Q: What does r²SCAN give for C substituting for Si near the SiO2/4H-SiC interfaces on the (0001) and (000-1) faces, model 3 (interface 1: SiO2 on the (0001) Si-polar face of 4H-SiC, site 5.8 Å into the 4H-SiC, 4 C neighbours) (remark: one site in one model; shallow levels aren't counted)?
A: The charge state of lowest formation energy for EF from Ev to Ec of 4H-SiC is 0.00 e.